DFT results

formula & system & theory & remark & lower limit of log_10[R_uptake(Cu(111))/R_uptake(Al2O3)] at 250 °C & lower limit of log_10[R_uptake(Cu(111))/R_uptake(Al2O3)] at 350 °C & upper limit of log10 of the uptake rate on Cu(111) over that on Al2O3 at 250 °C & upper limit of log10 of the uptake rate on Cu(111) over that on Al2O3 at 350 °C \\
\hline
clean Cu(111) vs. amorphous Al2O3 with 7.2 OH/nm² & initial uptake of isopropoxodimethylaluminium with no inhibitor, 10 Pa precursor partial pressure & transition-state theory on rev-vdW-DF2//r2SCAN+rVV10 (no better than guessing on published processes) & this method missed its lab check on sticking probabilities; first steps on ideal surfaces, not a film's selectivity; one patch of a glass that a learned potential made; the limits are for a further step that takes 1 s or no time; the slab has a lower form; this approach missed its lab check on selectivity; uptake on Al2O3 may be too high; uptake on Cu(111) may be too high & -1.3 & -1.9 & -0.1 & -0.4 \\